Calculated properties

| Crystal | System | Theory | Remark | Result |
|---|---|---|---|---|
| aqueous Al-N bond-breaking reaction between HF and the [Al(OH)₃-NH₂]⁻ cluster model of AlN in caustic solution | explicit solvation by 3 further H2O, 1 mol dm⁻³ etchant, mechanism in which the metal first coordinates the new ligand | ωB97M-V/C-PCM//B3LYP-D4 | this method missed its lab check; the change with temperature is unreliable; the metal has fewer neighbors than in many solids, so may react far more easily than its film; the metal may hold too few waters; ωB97M-V's barriers on metals are below measured ones | log10 of the Eyring rate per bond in s⁻¹ (80 °C, 1 mol/L of etchant) 10.6 |
| H₃O⁺-mediated W–O bond hydrolysis in WO₂(OH)–OWO₂OH (WO₃ cluster model) in aqueous solution | hydrolytic pathway, 1 M etchant, 2 added explicit waters | r2SCAN-D4/SMD//B3LYP-D4 | this method missed its lab check; the change with temperature is unreliable; rough, as its top isn't a saddle; the metal has fewer neighbors than in many solids, so may react far more easily than its film; the metal may hold too few waters; ωB97M-V's barriers on metals are below measured ones; forms with a further bridge, which can be much lower, were left out | log10 of the Eyring rate per bond in s⁻¹ (80 °C, 1 mol/L of etchant) 8.2; log10 of the Eyring rate per bond in s⁻¹ (160 °C, 1 mol/L of etchant) 7.4 |
| attack of F⁻(aq) that cleaves the Y–O linkage in Y(OH)₂(H₂O)–OSi(OH)₃ (a molecular model of yttrium silicate) | explicit solvation by 3 further H2O, 1 mol dm⁻³ etchant, mechanism in which the metal first coordinates the new ligand | LC-ωPBE-D3(BJ)/SMD//B3LYP-D4 | this method missed its lab check; the change with temperature is unreliable; the metal has fewer neighbors than in many solids, so may react far more easily than its film; the metal may hold too few waters; ωB97M-V's barriers on metals are below measured ones; forms with a further bridge, which can be much lower, were left out | log10 of the Eyring rate per bond in s⁻¹ (80 °C, 1 mol/L of etchant) 7.8 |
| aqueous Si-O scission with H₃PO₄ as the etching species (Si(OSiH₃)₂(OCH₃)-OSiH₃ cluster for SiO₂) | associative pathway, 3 additional explicit waters, etchant concentration 1 mol/L | PBE0-D3(BJ)/SMD//B3LYP-D4 | this method missed its lab check; the change with temperature is unreliable; a lower path may exist | log10 of the Eyring rate per bond in s⁻¹ (80 °C, 1 mol/L of etchant) -0.1; log10 of the Eyring rate per bond in s⁻¹ (160 °C, 1 mol/L of etchant) 0.3 |
| Si–H bond cleavage by water, assisted by aqueous NH₃, in Si(SiH₃)(OH)₂-H (a cluster model of Si) | associative pathway, 3 additional explicit waters, etchant concentration 1 mol/L | r2SCAN-D4/SMD//B3LYP-D4 | this method missed its lab check; the change with temperature is unreliable | log10 of the Eyring rate per bond in s⁻¹ (80 °C, 1 mol/L of etchant) 4.6 |
| the aqueous cleavage of the Sc-N bond of ScF2(H2O)-NHSc(OH)2(H2O) (a cluster model of ScN) by H3PO4 | 3 further explicit waters, etchant at 1 mol/L, a path on which the metal first binds the new group | PBE0-D3(BJ)/SMD//B3LYP-D4 | this method missed its lab check; the change with temperature is unreliable; the metal has fewer neighbors than in many solids, so may react far more easily than its film; the metal may hold too few waters; ωB97M-V's barriers on metals are below measured ones; forms with a further bridge, which can be much lower, were left out | log10 of the Eyring rate per bond in s⁻¹ (80 °C, 1 mol/L of etchant) 4.5; log10 of the Eyring rate per bond in s⁻¹ (160 °C, 1 mol/L of etchant) 6.1 |
| the aqueous cleavage of the Ta-O bond of TaO(OH)2-OTaO(OH)2 (a cluster model of Ta2O5) by OH⁻ | no further explicit waters, etchant at 1 mol/L, hydrolysis | ωB97M-V/C-PCM//B3LYP-D4 | this method missed its lab check; the change with temperature is unreliable; rough, as its top isn't a saddle; the metal has fewer neighbors than in many solids, so may react far more easily than its film; the metal may hold too few waters; with so few waters the barrier may be far off; ωB97M-V's barriers on metals are below measured ones; forms with a further bridge, which can be much lower, were left out | log10 of the Eyring rate per bond in s⁻¹ (80 °C, 1 mol/L of etchant) -0.9 |
| oxidation of GeH₃-H at the Ge-H bond by aqueous H₂O₂ in the presence of NH₃ | 3 extra explicit H2O, preassociated etchant at 1 mol/L, concerted oxidation | ωB97M-V/C-PCM//B3LYP-D4 | this method missed its lab check; the change with temperature is unreliable; B3LYP-D4 and ωB97M-V disagree, so the saddle may be misplaced; probably too high, as this functional overestimates saddles with a long O-O bond; ωB97M-V's barriers for Ge and SiGe are far above those from measured etch rates | log10 of the Eyring rate per bond in s⁻¹ (80 °C, 1 mol/L of preassociated etchant) -14.8 |
| aqueous Si-O scission with H₃PO₄ as the etching species (SiF₃-OSiH₃ cluster for SiO₂) | associative pathway, 2 additional explicit waters, etchant concentration 1 mol/L | PBE0-D3(BJ)/SMD//B3LYP-D4 | this method missed its lab check; the change with temperature is unreliable | log10 of the Eyring rate per bond in s⁻¹ (80 °C, 1 mol/L of etchant) 3.3; log10 of the Eyring rate per bond in s⁻¹ (160 °C, 1 mol/L of etchant) 3.3 |
| oxidation by aqueous H₂O₂ of the Si–Si bond in silicon modeled as a SiH(SiH₃)₂–SiH₃ cluster | without additional explicit water molecules, one-step (concerted) oxidation, etchant at 1 M | DLPNO-CCSD(T)/CBS//B3LYP-D4 plus ωB97M-V/SMD solvation | this method missed its lab check; the change with temperature is unreliable; another saddle is lower in this method | log10 of the Eyring rate per bond in s⁻¹ (80 °C, 1 mol/L of etchant) -13.6 |
| Ga(OH)₂(H₂O)-OIn(OH)₂(H₂O) + H₃PO₄ reaction in water (Ga-O cleavage, cluster model of In, Ga, Zn or Sn oxide, e.g. IGZO, ITO) | explicit solvation by 3 further H2O, 1 mol dm⁻³ etchant, mechanism in which the metal first coordinates the new ligand | PBE0-D3(BJ)/SMD//B3LYP-D4 | this method missed its lab check; the change with temperature is unreliable; the metal has fewer neighbors than in many solids, so may react far more easily than its film; the metal may hold too few waters; ωB97M-V's barriers on metals are below measured ones; forms with a further bridge, which can be much lower, were left out | log10 of the Eyring rate per bond in s⁻¹ (80 °C, 1 mol/L of etchant) 5.8; log10 of the Eyring rate per bond in s⁻¹ (160 °C, 1 mol/L of etchant) 7.3 |
| Ge–Si bond oxidation reaction between Ge(SiH₃)₂(OH)-SiH₃ (cluster representation of SiGe) and the aqueous H₂O₂/HF system | 1 mol dm⁻³ preassociated etchant, 3 further water molecules treated explicitly, oxidation in more than one elementary step | r2SCAN-D4/SMD//B3LYP-D4 | this method missed its lab check; the change with temperature is unreliable; ωB97M-V's barriers for Ge and SiGe are far above those from measured etch rates | log10 of the Eyring rate per bond in s⁻¹ (80 °C, 1 mol/L of preassociated etchant) 1.7 |
| aqueous oxidation of the Ge-Ge bond of Ge(OH)2-Ge on an edge of a ten-atom cage cut from germanium and capped with H, as on a (100) face (a cluster model of germanium) by HO2⁻ | explicit solvation by 3 extra waters, 1 molar etchant, oxidation in more than one elementary step | LC-ωPBE-D3(BJ)/SMD//B3LYP-D4 | this method missed its lab check; the change with temperature is unreliable; ωB97M-V's barriers for Ge and SiGe are far above those from measured etch rates | log10 of the Eyring rate per bond in s⁻¹ (80 °C, 1 mol/L of etchant) -2.7 |
| aqueous etch step in which acetic acid breaks the In-P bond of the InP model cluster In(OH)₂(H₂O)-PH₂ | explicit solvation by 3 further H2O, 1 mol dm⁻³ etchant, mechanism in which the metal first coordinates the new ligand | LC-ωPBE-D3(BJ)/SMD//B3LYP-D4 | this method missed its lab check; the change with temperature is unreliable; the metal has fewer neighbors than in many solids, so may react far more easily than its film; the metal may hold too few waters; ωB97M-V's barriers on metals are below measured ones | log10 of the Eyring rate per bond in s⁻¹ (80 °C, 1 mol/L of etchant) 0.0 |
| aqueous cleavage of the Si-N bond of SiF₃-NHSiH₃ (a cluster model of silicon nitride) by acetic acid | associative pathway, 3 additional explicit waters, etchant concentration 1 mol/L | ωB97M-V/C-PCM//B3LYP-D4 | this method missed its lab check; the change with temperature is unreliable; another of the molecules may react from a side branch more easily; ωB97M-V's Si-N barriers are far below those from measured etch rates | log10 of the Eyring rate per bond in s⁻¹ (80 °C, 1 mol/L of etchant) 5.6 |
| hydrolysis of the Si–Cl bond in Si(SiH₃)₃–Cl (a cluster model of halogen-etched silicon) in aqueous solution | direct pathway with no adduct intermediate, in pure water, 6 extra water molecules treated explicitly | PBE0-D3(BJ)/SMD//B3LYP-D4 | this method missed its lab check; the change with temperature is unreliable | log10 of the Eyring rate per bond in s⁻¹ (80 °C, in pure water) 6.4; log10 of the Eyring rate per bond in s⁻¹ (160 °C, in pure water) 6.0 |
| Ge-Si bond breaking by H2O, with assistance from H₃PO₄, in the water-solvated GeH(OH)₂-SiH₃ cluster model of SiGe | 3 additional explicit water molecules, 1 M etchant, direct pathway without adduct formation | LC-ωPBE-D3(BJ)/SMD//B3LYP-D4 | this method missed its lab check; the change with temperature is unreliable; ωB97M-V's barriers for Ge and SiGe are far above those from measured etch rates | log10 of the Eyring rate per bond in s⁻¹ (80 °C, 1 mol/L of etchant) -14.1; log10 of the Eyring rate per bond in s⁻¹ (160 °C, 1 mol/L of etchant) -11.2 |
| reaction SiH₂(SiH₃)-SiH₃ + HF₂⁻ (Si-Si cleavage, aqueous, Si cluster model) | associative pathway, 2 additional explicit waters, etchant concentration 1 mol/L | PBE0-D3(BJ)/SMD//B3LYP-D4 | this method missed its lab check; the change with temperature is unreliable | log10 of the Eyring rate per bond in s⁻¹ (80 °C, 1 mol/L of etchant) -4.2 |
| the aqueous cleavage of the Sn-O bond of Sn(OH)3-OSn(OH)3 (a cluster model of SnO2) by acid hydrolysis with H3O⁺ | 4 further explicit waters, etchant at 1 mol/L, hydrolysis | LC-ωPBE-D3(BJ)/SMD//B3LYP-D4 | this method missed its lab check; the metal has fewer neighbors than in many solids, so may react far more easily than its film; the metal may hold too few waters; ωB97M-V's barriers on metals are below measured ones; forms with a further bridge, which can be much lower, were left out | log10 of the Eyring rate per bond in s⁻¹ (25 °C, 1 mol/L of etchant) 4.5 |
| the aqueous cleavage of the Ge-N bond of GeF3-NH2 (a cluster model of the oxidised surface of a nitride of Ge) by HCl | 3 further explicit waters, etchant at 1 mol/L, its parts already together, associative path | PBE0-D3(BJ)/SMD//B3LYP-D4 | this method missed its lab check; the change with temperature is unreliable | log10 of the Eyring rate per bond in s⁻¹ (80 °C, 1 mol/L of preassociated etchant) 0.4 |
| aqueous cleavage of the Si-H bond of Si(OH)-H on an edge of a ten-atom cage cut from silicon and capped with H, as on a (100) face (a cluster model of silicon) by HF2⁻ with NH4⁺ | 3 additional explicit water molecules, 1 M preassociated etchant, direct pathway without adduct formation | PBE0-D3(BJ)/SMD//B3LYP-D4 | this method missed its lab check; the change with temperature is unreliable | log10 of the Eyring rate per bond in s⁻¹ (80 °C, 1 mol/L of preassociated etchant) -1.7 |
| HF₂⁻-mediated Si–Si scission of Si(OH)₃-Si(OH)₃ (a cluster representing silicon) in aqueous medium | associative pathway, 3 additional explicit waters, etchant concentration 1 mol/L | r2SCAN-D4/SMD//B3LYP-D4 | this method missed its lab check; the change with temperature is unreliable | log10 of the Eyring rate per bond in s⁻¹ (80 °C, 1 mol/L of etchant) 1.2 |
| aqueous-phase hydrolysis of the Si-O linkage by water in the SiF₃-OSi(OH)₃ cluster representing SiO₂ | 1 extra explicit H2O, pure water with no added etchant, stepwise via adduct | PBE0-D3(BJ)/SMD//B3LYP-D4 | this method missed its lab check; the change with temperature is unreliable; the vibrations don't confirm a saddle | log10 of the Eyring rate per bond in s⁻¹ (80 °C, in pure water) 4.1; log10 of the Eyring rate per bond in s⁻¹ (160 °C, in pure water) 4.2 |
| H₂PO₄⁻-mediated hydrolysis of the Si–O linkage in the SiO₂ model compound SiF₃-OSiH₃ under aqueous conditions | associative pathway, 3 additional explicit waters, etchant concentration 1 mol/L | PBE0-D3(BJ)/SMD//B3LYP-D4 | this method missed its lab check; the change with temperature is unreliable; another of the molecules may react from a side branch more easily | log10 of the Eyring rate per bond in s⁻¹ (80 °C, 1 mol/L of etchant) 6.3 |